Calculated properties

## Be$_3$Te$_2$IBr (space group No. 122)
r²SCAN results
density ρ: 4.60 g cm⁻³
formation energy ΔE$_{cp}$ relative to the most competing phases: 26 meV atom⁻¹
cohesive energy of the solid: 3.28 eV/atom